DFT results

| Compound | Space group | Case | Method | Remark | top zone-centre optical mode [cm^-1] |
|---|---|---|---|---|---|
| Nb-Co-Ru compound NbCo₄Ru₅ | P4/mmm, #123 | - | PET-OMat-S (machine-learned potential) | without LO-TO splitting | 245 |
| cesium potassium sulfide CsKS | Pnma, #62 | - | DFT (PBEsol) | without LO-TO splitting | 188 |
| U-Cd compound UCd | P4/mmm, #123 | - | DFT (PBEsol) | without LO-TO splitting | 150 |
| UBi2O6 | P-3m1 | +1.5% biaxial strain in the (0001) plane, other dimensions held | DFT (PBEsol) | without LO-TO splitting | 627 |
| Cd₅SnSe₄Te₂ | Pmm2, #25 | - | PET-MAD-S 1.6 (machine-learned potential) | without LO-TO splitting | 146 |
| Ca2Ir4ZnPb3 | P-4m2 | - | PET-OMAD-S (machine-learned potential) | without LO-TO splitting | 193 |
| scandium rhodium gold boride Sc₂Rh₄Au₂B | I4/mmm, #139 | - | MACE-MPA-0 (machine-learned potential) | without LO-TO splitting | 502 |
| Cd₃Hg₂S₄Se | I4̄m2, #119 | - | PET-OMat-S (machine-learned potential) | without LO-TO splitting | 267 |
| ruthenium nickel silicide RuNi₅Si₆ | Pmm2, #25 | - | r2SCAN meta-GGA | without LO-TO splitting | 433 |
| rubidium gold bromide Rb₂AuBr₇ | I4/mmm, #139 | - | PET-MAD-S 1.6 (machine-learned potential) | without LO-TO splitting | 248 |
| MgB₂GeN₄ | I4̄2m, #121 | - | PET-MAD-S 1.6 (machine-learned potential) | without LO-TO splitting | 952 |
| Ga₂BAs₂Sb | P3m1, #156 | - | DFT (PBEsol) | without LO-TO splitting | 599 |